Computed values

Within PBEsol (partly with r2SCAN force constants) + T-matrix and Boltzmann transport, a substitutional N impurity at the P site in zinc-blende BP [F-43m, cubic] (charge-neutral) (remark: the same calculation in r2SCAN missed its lab check) is found to have a κL at room temperature with 1 × 10¹⁷ defects/cm³ of 495 W/m·K, a phonon heat conductivity for 1 × 10¹⁸ defects per cubic centimetre at room temperature of 493 W/m·K, a phonon contribution to the thermal conductivity at room temperature with 1 × 10¹⁹ defects per cm³ of 475 W/m·K, a lattice thermal conductivity at room temperature for a defect concentration of 1 × 10²⁰ cm⁻³ of 371 W/m·K and a lattice thermal conductivity at room temperature for a defect concentration of 1 × 10²¹ cm⁻³ of 186 W/m·K.
Within ωB97M-V//PBE0-D3(BJ), the gas-phase reaction AlH2(NEt2) → AlH3 + EtN=CHMe (remark: not checked against measurements; the saddle lies below the separated products) is found to have a one-step enthalpy of the transition state relative to the reactants at 298 K of 137.3 kJ mol⁻¹, a GTS − G_reactants at 298 K and 1 bar, single step of 138 kJ mol⁻¹, a GTS − G_reactants at 500 K and 1 bar, single step of 138 kJ mol⁻¹ and a GTS − G_reactants at 700 K and 1 bar, single step of 138 kJ mol⁻¹.
Ru(C2H5)Cl(CO)3(a) → RuCl(CO)3(a) + C2H5(a) on the ruthenium (0001) surface was studied in harmonic transition-state theory on r2SCAN+rVV10//rev-vdW-DF2 (remark: the same calculation in rev-vdW-DF2 missed its lab check on barriers; a ligand is bound by another atom than usual; only an estimate, as no saddle converged), where its log10 of the forward rate constant in s⁻¹ at 200 °C equals 0.6, its log10 of the forward rate constant in s⁻¹ at 300 °C equals 2.9 and its log10 of the forward rate constant in s⁻¹ at 400 °C equals 4.5.
A surface Hf atom (bonded to 5 O and N, and to Br of the adsorbate; 1.2 Å below the adsorbate-free surface's top heavy atom) beside reacted HBr (split into Br (on Hf) and H (on O)) on aminated (001)-oriented monoclinic HfO2 with surface densities of 3.8 nm⁻² for bridging NH2 and 3.8 nm⁻² for bridging OH (coverage 0.95 × 10¹⁴ cm⁻²) was studied in HSE06 ΔSCF on r2SCAN+rVV10 geometries (remark: its lab check passed, but had no case like this; the surface is metastable, as it has a lower form; other products may be lower; less sure for a transition metal in a compound), where its Hf 4f7/2 chemical shift referenced to the substrate's own Hf 4f7/2 line equals -0.22 eV.